Simulation summary

formula & space group & measured & functional & shear modulus of elasticity [GPa] & Young's modulus of elasticity [GPa] & Poisson ratio (ν) & D_calc [g cm⁻³] & bulk modulus under hydrostatic loading [GPa] & universal anisotropy \\
\hline
Ag3 Ga1 La2 & Pmm2 & - & DFT-r2SCAN & 21.5 & 57.8 & 0.34 & 7.64 & 53.8 & 0.74 \\
F1 Li1 O3 S1 & C2/m & - & r2SCAN+rVV10 & 10.2 & 26.0 & 0.27 & 2.41 & 18.1 & 3.3 \\
CaPd3F9 & Cc & - & DFT-r2SCAN & 15.5 & 41.4 & 0.33 & 4.73 & 39.9 & 1.5 \\
Sc2 Se1 Si1 & Cmcm & - & DFT-r2SCAN & 62.5 & 153 & 0.22 & 4.26 & 92.2 & 0.49 \\
Au4 Cu1 Ga2 Y1 & R-3m & - & DFT-r2SCAN & 26.8 & 74.4 & 0.39 & 12.4 & 106 & 2.0 \\
La2 N1 O1 & R-3m & - & DFT-r2SCAN & 67.5 & 173 & 0.28 & 7.19 & 132 & 0.11 \\
C7H7NO3S & P-1 & - & r2SCAN+rVV10 & 6.5 & 17.0 & 0.31 & 1.68 & 13.7 & 3.4 \\
beta-MgCl2 & P-3m1 & MgCl2 (chloromagnesite, R-3m): density = 2.333 g/cm³ (298 K, X-ray diffraction) & r2SCAN+rVV10 & 14.0 & 35.2 & 0.25 & 2.39 & 19.6 & 4.1 \\
Ni2 Sb1 Ti2 & P4/mbm & - & DFT-r2SCAN & 59.6 & 158 & 0.33 & 7.48 & 150 & 0.59 \\
FeNi2Zn & P4/mmm & - & DFT-r2SCAN & 74.2 & 195 & 0.32 & 8.67 & 175 & 1.3 \\
Ni5 P4 & P63mc & - & DFT-r2SCAN & 86.5 & 225 & 0.30 & 6.46 & 186 & 0.09 \\
Al2 F9 In1 & P321 & - & DFT-r2SCAN & 42.8 & 83.9 & -0.02 & 3.85 & 13.6 & 5.9 \\
S1 Se5 Sn6 & C2/m & - & r2SCAN+rVV10 & 32.3 & 81.3 & 0.26 & 5.98 & 55.9 & 2.2 \\
Ag2 Sc3 Zn1 & P4/mmm & - & DFT-r2SCAN & 38.8 & 101 & 0.31 & 5.93 & 86.6 & 1.1 \\
P2 S3 Sc6 Sn1 & C2/m & - & DFT-r2SCAN & 57.3 & 142 & 0.24 & 3.90 & 90.5 & 0.50 \\
As1 Cs4 H5 O16 Se3 & P21 & density = 3.78 g/cm³ (calculated from unit cell, X-ray) & DFT-r2SCAN & 7.1 & 18.9 & 0.33 & 3.73 & 18.4 & 0.74 \\
Rh1 Zn13 & C2/m & - & DFT-r2SCAN & 45.7 & 120 & 0.31 & 7.93 & 105 & 0.55 \\
Au2InSn2 & P21/m & - & DFT-r2SCAN & 12.9 & 36.1 & 0.41 & 10.5 & 60.7 & 3.0 \\
B1 Cu2 In1 Se4 & I-4 & - & DFT-r2SCAN & 32.3 & 84.8 & 0.31 & 5.73 & 75.0 & 0.55 \\
Co3 Si7 & Im-3m & - & DFT-r2SCAN & 121 & 299 & 0.23 & 5.01 & 185 & 0.02 \\
Ga1 Mg1 S4 Sn1 & Imma & - & DFT-r2SCAN & 31.8 & 83.4 & 0.31 & 3.82 & 73.4 & 0.37 \\
C9H8Cl3NO2 & P-1 & - & r2SCAN+rVV10 & 5.8 & 15.2 & 0.30 & 1.75 & 12.5 & 2.8 \\
Ir2ZnGa & P4/mmm & - & DFT-r2SCAN & 108 & 281 & 0.31 & 15.8 & 242 & 0.07 \\
Ag3 Al4 Ca2 Zn1 & P-4m2 & - & DFT-r2SCAN & 24.9 & 66.7 & 0.34 & 4.71 & 68.2 & 0.20 \\
stannite Cu2ZnSiS4 & I-42m & Cu2ZnSiS4 (wurtz-stannite, Pmn21): density = 3.968 g/cm³ (300 K, X-ray) & DFT-r2SCAN & 38.5 & 101 & 0.31 & 4.05 & 88.3 & 0.73 \\
SrPdIn3 & I4mm & - & DFT-r2SCAN & 19.5 & 52.7 & 0.35 & 6.95 & 56.3 & 0.66 \\
SrRhGa4 & Pmma & - & DFT-r2SCAN & 37.2 & 94.3 & 0.27 & 6.71 & 65.8 & 0.79 \\
Ni1 Sc1 Zn11 & C2/m & - & DFT-r2SCAN & 50.3 & 130 & 0.29 & 7.35 & 104 & 0.35 \\
Sr3Au4Si4 & Immm & - & DFT-r2SCAN & 35.8 & 93.4 & 0.30 & 7.89 & 76.7 & 0.22 \\
Ge2 W1 & Pnma & Ge2 W1 (MoSi2 type, I4/mmm): density = 12.1 g/cm³ (X-ray density, Ge-rich limit of homogeneity range, X-ray powder diffraction) & DFT-r2SCAN & 130 & 316 & 0.22 & 11.6 & 184 & 0.07 \\
Cr1 F6 Sr1 & R-3 & - & r2SCAN+U & 8.5 & 20.9 & 0.24 & 3.53 & 12.3 & 47 \\
Al2 Fe7 Y3 & R-3m & - & DFT-r2SCAN & 63.5 & 155 & 0.22 & 6.06 & 94.1 & 0.06 \\